Calculated properties

a-InGaZnO4 cooled at a rate of 270 × 10¹² K/s, O atom (bonded to 2 In and 1 Ga; 2.99 Å from the defect) at an O vacancy holding one H (charge +1; as H on metal; the missing O was bonded to 2 In and 1 Zn; nearest metals Zn at 1.9 Å, In at 2.1 Å, In at 2.3 Å, Ga at 3.2 Å and Ga at 3.3 Å) | r²SCAN (remark: not checked against measurements; a learned potential made the glass; without the cell's charged background, about 0.2 eV higher per unit of positive charge; with the core hole its sign may differ) | ΔEB(O 1s, initial state) with respect to the pristine-film O average: 0.09 eV | initial-state O 1s core-level binding energy shift relative to the same atom in the defect-free structure: 0.27 eV